Computed values

thortveitite-type In2Ge2O7 (C2/m), (110) surface, 10.6 Å film
functional: DFT (PBE)
electron affinity χ: 5.86 eV

alpha-MgCl₂, ultrathin sheet, 4-layer stack
functional: revPBE+D3(BJ)
electron affinity χ: 2.08 eV

2H-WTe₂ (P6₃/mmc, no. 194), ultrathin sheet, 4-layer stack
functional: rev-vdW-DF2
electron affinity χ: 3.96 eV

GaAlAs2 (P3m1), (11-20) surface, 10.0 Å film
functional: HSE06 hybrid DFT
electron affinity χ: 3.76 eV

cubic AlN(001) slab (Fm3̄m, no. 225), 8.1 Å thick layer
functional: rSCAN
electron affinity χ: 1.23 eV
lab value: AlN (phase not stated): electron affinity = 1.9 eV (clean surface, approximate)

rhombohedral Bi₂Se₃, ultrathin sheet, 3-layer stack
functional: HSE06 hybrid DFT
electron affinity χ: 5.02 eV

trigonal ordered W₀.₅Mo₀.₅N(112̄0) slab (P3m1, no. 156), 5.8 Å thick layer
functional: r2SCAN meta-GGA
electron affinity χ: 3.98 eV

Ga2AlBAs4 (P3m1), (11-20) surface, 7.7 Å film
functional: DFT (PBEsol)
electron affinity χ: 4.05 eV

HfO₂, (100) thin film, ~9 Å thick, outermost Hf replaced by Sn
functional: DFT (PBEsol)
electron affinity χ: 5.05 eV

rhombohedral MnBi₂Te₄ (R3̄m, no. 166), ultrathin sheet, 1L
functional: vdW-DF-C09
electron affinity χ: 4.07 eV

δ-GaSe (P63mc), sheet, 3 layers
functional: HSE06@PBE
electron affinity χ: 3.58 eV
lab value: GaSe (phase not stated): electron affinity = 3.35 eV

rhombohedral Cd₂Zn₃S₄Se(112̄0) slab (R3m, no. 160), 4.0 Å thick layer
functional: DFT-LDA
electron affinity χ: 3.74 eV

In3GaTeSe3 (Cm), sheet, 1 layer
functional: HSE06@PBE
remark: doubtful
electron affinity χ: 4.19 eV

monoclinic W₂MoS₆ (Cm, no. 8), ultrathin sheet, 2-layer stack
functional: PBE+D3(BJ)
remark: doubtful
electron affinity χ: 4.01 eV

orthorhombic TiO₂(010) slab (Pnma, no. 62), 3.7 Å thick layer
functional: revPBE
electron affinity χ: 4.20 eV
lab value: TiO2 (rutile, P42/mnm): electron affinity = 4 eV

rhombohedral PbCdSSe(112̄0) slab (R3m, no. 160), 8.2 Å thick layer
functional: DFT (PBEsol)
electron affinity χ: 3.67 eV

orthorhombic Cu₂WP₂Cl₂ (Fmm2, no. 42), ultrathin sheet, 2-layer stack
functional: PBE+D3(BJ)
remark: doubtful
electron affinity χ: 3.80 eV

tetragonal Mg₃F₂Br₄(100) slab (I4/mmm, no. 139), 11.8 Å thick layer
functional: DFT (PBE)
electron affinity χ: 3.84 eV

InSbSeTe₂, ultrathin sheet
functional: DFT (PBEsol)
remark: doubtful
electron affinity χ: 4.94 eV

Sn4Se5S3 (Cm), sheet, 1 layer
functional: HSE06@PBE
remark: doubtful
electron affinity χ: 5.16 eV

orthorhombic ordered Mg₀.₅Zn₀.₅O(100) slab (Pmn2₁, no. 31), 6.5 Å thick layer
functional: DFT (PBE)
electron affinity χ: 3.58 eV

tetragonal Ba₂S₃(110) slab (I4₁md, no. 109), 8.6 Å thick layer
functional: r2SCAN+D3(BJ)
electron affinity χ: 1.81 eV

MgZn3O4 (P3m1), (11-20) surface, 4.9 Å film
functional: PBEsol+D3(BJ)
electron affinity χ: 3.75 eV

SnSiO4 (Cmmm), (010) surface, 9.6 Å film
functional: PBE0@PBE
electron affinity χ: 4.61 eV